DFT results

amorphous InGaZnO4 of low density (5.24 g/cm³), Zn atom (bonded to 5 O; to 4 O without the defect; 2.72 Å from the defect) at interstitial H (charge +1; as a hydroxyl; nearest metals Ga at 2.5 Å, Zn at 2.7 Å, In at 2.9 Å, Ga at 3.0 Å and In at 3.0 Å) | LAK on r2SCAN geometries (remark: such values missed their lab check; a learned potential made the glass; the sign means little, as η is near 1) | quadrupole coupling C_Q of ⁶⁷Zn -40.1 MHz